Calculated properties

amorphous As2Se3, reaction Se-Se + H2 → Se-H + H-Se of one molecule with one Se-Se bond, at one 2.36 Å bond picked as typical, with the attacked Se bonded to 1 Se and 1 As, and the leaving Se to 1 Se and 1 As at an angle of 108° to the bond, at the transition state / r2SCAN+rVV10 (remark: a learned potential made the glass; other bonds change too) / imaginary vibrational frequency with the remaining glass atoms frozen 223 1/cm / distance d between the Se at the site of attack and the leaving Se 4.08 Å / Se···H separation of the attacked centre and the guest molecule's attacking atom 2.04 Å / distance d(H–H) between the molecule's attacking atom and the atom being transferred 0.83 Å / d(Se_leaving–H_transferred) 1.96 Å
amorphous GeSe2, reaction Ge-Se + HBr → Ge-Br + H-Se of one molecule with one Ge-Se bond, at one 2.39 Å bond picked for a low transition state, with the attacked Ge bonded to 4 Se, and the leaving Se to 2 Ge at an angle of 103° to the bond, at the transition state / r2SCAN+rVV10 (remark: a learned potential made the glass; the highest of 3 saddles; a higher saddle may lie on the way) / imaginary vibrational frequency with the remaining glass atoms frozen 287 1/cm / r(Ge_attacked–Se_leaving) 2.51 Å / interatomic distance from the attacked Ge center to the Br of the reacting molecule 3.28 Å / distance between the Br of the molecule and the transferred H 2.24 Å / d(Se_leaving–H_transferred) 1.52 Å
Nb2O5 in the amorphous state, reaction Nb-O + NH3 → Nb-NH2 + H-O of one molecule with one Nb-O bond, at the TS for cleavage of one typical Nb–O bond (length 2.05 Å, Nb–O–Nb angle 110°, Nb center bound to 7 O, departing O to 2 Nb) / r2SCAN+rVV10 (remark: a learned potential made the glass; other bonds change too; the attacked bond doesn't fully break) / imaginary vibrational frequency with the remaining glass atoms frozen 1232 1/cm / r(Nb_attacked–O_leaving) 2.10 Å / interatomic distance from the attacked Nb center to the N of the reacting molecule 2.41 Å / distance between the N of the molecule and the transferred H 1.41 Å / d(O_leaving–H_transferred) 1.18 Å
La2Hf2O7 in the amorphous state, reaction La-O + NH3 → La-NH2 + H-O of one molecule with one La-O bond, at one 2.41 Å bond picked for a low transition state and for a low product, with the attacked La bonded to 6 O, and the leaving O to 1 Hf and 2 La at angles of 86° and 117° to the bond, at the transition state / r2SCAN+rVV10 (remark: a learned potential made the glass; other bonds change too) / imaginary vibrational frequency with the remaining glass atoms frozen 701 1/cm / r(La_attacked–O_leaving) 2.71 Å / interatomic distance from the attacked La center to the N of the reacting molecule 2.85 Å / distance between the N of the molecule and the transferred H 1.24 Å / d(O_leaving–H_transferred) 1.25 Å
HfSiO4 in the amorphous state, reaction Si-O + NH3 → Si-NH2 + H-O of one molecule with one Si-O bond, at one 1.59 Å bond picked for a low product, with the attacked Si bonded to 4 O, and the leaving O to 1 Si and 1 Hf at an angle of 103° to the bond, at the transition state / r2SCAN+rVV10 (remark: a learned potential made the glass; the highest of 2 saddles) / imaginary vibrational frequency with the remaining glass atoms frozen 1033 1/cm / r(Si_attacked–O_leaving) 1.79 Å / interatomic distance from the attacked Si center to the N of the reacting molecule 1.83 Å / distance between the N of the molecule and the transferred H 1.40 Å / d(O_leaving–H_transferred) 1.14 Å
amorphous SrTiO3, reaction Sr-O + H2 → Sr-H + H-O of one molecule with one Sr-O bond, at one 2.54 Å bond picked for a low transition state, with the attacked Sr bonded to 7 O, and the leaving O to 1 Ti and 3 Sr at angles of 100°, 104° and 146° to the bond, at the transition state / r2SCAN+rVV10 (remark: a learned potential made the glass; other bonds change too; reducing the cations instead may be far more favourable; the attacked bond doesn't fully break) / imaginary vibrational frequency with the remaining glass atoms frozen 238 1/cm / r(Sr_attacked–O_leaving) 2.64 Å / Sr···H separation of the attacked centre and the guest molecule's attacking atom 2.78 Å / distance d(H–H) between the molecule's attacking atom and the atom being transferred 1.01 Å / d(O_leaving–H_transferred) 1.21 Å
H-free a-SiO_xC_y with 9 at.% C (cell composition Si42C10O64), reaction Si-C + CH3OH → Si-OCH3 + H-C of one molecule with one Si-C bond, at one 1.93 Å bond picked as typical, with the attacked Si bonded to 2 O and 2 C, and the leaving C to 4 Si at angles of 109°, 113° and 117° to the bond, at the transition state / r2SCAN+rVV10 (remark: the glass is a bond-switching model) / imaginary vibrational frequency with the remaining glass atoms frozen 1387 1/cm / r(Si_attacked–C_leaving) 2.12 Å / interatomic distance from the attacked Si center to the O of the reacting molecule 1.75 Å / distance between the O of the molecule and the transferred H 1.22 Å / d(C_leaving–H_transferred) 1.53 Å
amorphous hydrogenated silicon-rich nitride (SiN:H) with 13 atomic percent hydrogen (simulation cell Si52N56H16), reaction Si-Si + HCl → Si-Cl + H-Si of one molecule with one Si-Si bond, saddle point, typical Si–Si bond of 2.28 Å (attacked Si: 2 N, 2 Si, leaving Si: 2 N, 2 Si at 86°, 102°, 119° to the bond) / r2SCAN+rVV10 (remark: the glass is a bond-switching model; other bonds change too; the highest of 2 saddles; the attacked bond doesn't fully break) / imaginary vibrational frequency with the remaining glass atoms frozen 730 1/cm / distance d between the Si at the site of attack and the leaving Si 2.24 Å / interatomic distance from the attacked Si center to the Cl of the reacting molecule 3.35 Å / distance between the Cl of the molecule and the transferred H 1.75 Å / d(Si_leaving–H_transferred) 1.85 Å
Ta2O5 in the amorphous state, reaction Ta-O + H2S → Ta-SH + H-O of one molecule with one Ta-O bond, Ta–O site (1.94 Å, chosen for a low product energy), transition state: attacked Ta bonded to 6 O, leaving O to 2 Ta, angle 133° relative to the bond / r2SCAN+rVV10 (remark: a learned potential made the glass; other bonds change too; the attacked bond doesn't fully break; a higher saddle may lie on the way) / imaginary vibrational frequency with the remaining glass atoms frozen 1621 1/cm / r(Ta_attacked–O_leaving) 2.01 Å / interatomic distance from the attacked Ta center to the S of the reacting molecule 3.00 Å / distance between the S of the molecule and the transferred H 1.77 Å / d(O_leaving–H_transferred) 1.42 Å
Hf2Si2O5N2 in the amorphous state, reaction Si-O + NH3 → Si-NH2 + H-O of one molecule with one Si-O bond, transition state of attack on Si bonded to 4 O at one representative 1.59 Å bond, leaving O bonded to 1 Si and 1 Hf, 129° bond angle at that O / r2SCAN+rVV10 (remark: a learned potential made the glass; the highest of 2 saddles; a higher saddle may lie on the way) / imaginary vibrational frequency with the remaining glass atoms frozen 938 1/cm / r(Si_attacked–O_leaving) 1.75 Å / interatomic distance from the attacked Si center to the N of the reacting molecule 1.85 Å / distance between the N of the molecule and the transferred H 1.40 Å / d(O_leaving–H_transferred) 1.13 Å